bare (100) face of TiN, trimethylgallium adsorbed on a full inhibitor layer of butanethiol (bound by BuSH → C4H9S* + ½ H2; 5.6 per nm²), surface cell area 1.78 nm² / r2SCAN+rVV10 (remark: not checked against measurements; its electronic state is in doubt; the reference layer relaxed to a lower form) / molecular adsorption energy (negative if bound) -0.38 eV
pristine amorphous HfO2, methoxo(methyl)bis(methylcyclopentadienyl)hafnium adsorbed, surface cell area 1.19 nm² / r2SCAN+rVV10 (remark: crowded by its periodic images; one patch of a glass that a learned potential made; the adsorbed molecule has a nearly broken bond) / molecular adsorption energy (negative if bound) -2.87 eV